First-principles data

Mg16TiSn7Ge8P32 [I-4] | r2SCANh | calculated electronic band gap E_g with SOC included: 1.82 eV | D_calc: 3.17 g/cm^3 | energy above the lowest-energy combination of other phases: 29 meV per atom
Ag7CuGe4Se4S8 [P1] | r2SCANh | calculated electronic band gap E_g with SOC included: 1.39 eV | D_calc: 5.07 g/cm^3 | energy above the lowest-energy combination of other phases: 15 meV per atom
Zn15PbSi16As16P16 [C2] | r2SCANh | calculated electronic band gap E_g with SOC included: 0.93 eV | D_calc: 4.24 g/cm^3 | energy above the lowest-energy combination of other phases: 37 meV per atom
La16Ga16O47S [Imm2] | HSE06 | calculated electronic band gap E_g with SOC included: 4.67 eV | D_calc: 7.16 g/cm^3 | energy above the lowest-energy combination of other phases: 49 meV per atom
LuBi16Sc15O48 [R3] | r2SCANh | calculated electronic band gap E_g with SOC included: 3.90 eV | D_calc: 7.42 g/cm^3 | energy above the lowest-energy combination of other phases: 34 meV per atom
Ga24Al7SbN32 [P1] | r2SCANh | calculated electronic band gap E_g with SOC included: 1.57 eV | D_calc: 5.61 g/cm^3 | energy above the lowest-energy combination of other phases: 64 meV per atom
In24NbAs7O56 [C2] | HSE06 | calculated electronic band gap E_g with SOC included: 2.64 eV
Ca4ZrTi3Si4O20 [P-1] | HSE06 | calculated electronic band gap E_g with SOC included: 4.85 eV